## KPbIO<sub>6</sub> (P312)
r2SCAN+rVV10 results
volume: 16.4 Å³/atom

## cesium strontium bromide (Cmcm)
hybrid DFT (HSE06) results
calculated least direct gap: 5.78 eV